First-principles data

| formula | symmetry | system | theory | remark | result | experiment |
|---|---|---|---|---|---|---|
| As₃GeZr₂ | P4̄m2 | - | PET-MAD-S 1.6 (machine-learned potential) | - | lowest zone-centre optic mode frequency (negative when imaginary) 79.21 1/cm | - |
| Mo₃S₂Te₂ | C2/m | - | DFT (PBEsol) | - | mean distance between the Mo site and its first-shell neighbors 2.379 Å | - |
| CoPd | R3̄m | at 9 GPa | MEAM (force field) | - | V/N 13 Å³ per atom | - |
| Nb₃Se₇Te₃Ti₂ | P3m1 | - | r2SCAN+rVV10 | - | D(E) averaged from about 0.4 eV below to about 0.4 eV above EF 0.493 states/eV per atom | - |
| V2TiMoS8 | Pmm2 | - | rVV10 | - | ΔEf -1.0 eV/atom | - |
| BaIn | Pm-3m | - | hybrid DFT (HSE06) | - | calculated energy gap 0.0 eV | - |
| CdGeIn₂Sb₄ | I4̄2m | - | MACE-MPA-0 (machine-learned potential) | - | elastic stiffness constant C44 22.20 GPa; Poisson's ratio (Voigt–Reuss–Hill average) 0.331; aggregate compressional wave velocity VP 3.424 km/s; transverse wave speed cT in a polycrystalline solid 1.720 km/s; Debye temperature (elastic) 176.6 K | - |
| Sr2Mg2ZnHg3Si4 | Cm | Cm order with 50% unlike pairs | hybrid DFT (HSE06) | doubtful: it includes the strain energy of another functional's geometry | energy relative to the Cm ordering with 39% unlike pairs 3.505 meV per atom | - |
| scheelite-type BaWO4 | I41/a | +2.25% shear strain between [001] and [110] | DFT (PBEsol) | doubtful | hole conductivity effective mass (directional harmonic mean) 2.847 m0 | - |
| Ag₅Pt₂ | I4/mmm | - | DFT (r2SCAN) | - | ΔEf 0.0 eV/atom | - |
| ScPt5As | P4/mmm | - | PET-OMat-S (machine-learned potential) | - | elastic stiffness constant C44 64.40 GPa; Poisson's ratio (Voigt–Reuss–Hill average) 0.337; aggregate compressional wave velocity VP 4.175 km/s; transverse wave speed cT in a polycrystalline solid 2.068 km/s; Debye temperature (elastic) 271.1 K | - |
| AgTe₂Y | P3̄m1 | - | TASK | - | calculated lowest direct band-gap energy E_dir 1.971 eV | - |
| tricalcium silicate | I4/mcm | - | DFT (r2SCAN) | - | ΔEf -3.3 eV/atom | Ca3SiO5 (phase not stated): formation enthalpy -688.1 kcal/mol (single crystal, 298 K) |
| Cl₃CoLi | Cmc2₁ | - | DFT (PBEsol) | - | largest atomic spin magnetic moment 2.392 μ_B | - |
| F₆Mg₃S₂Si | P3̄m1 | - | r2SCAN+D3(BJ) | - | V/N 13 Å³ per atom | - |
| Ir₂TiVY | I4̄m2 | - | DFT (PBEsol) | - | V/N 18 Å³ per atom | - |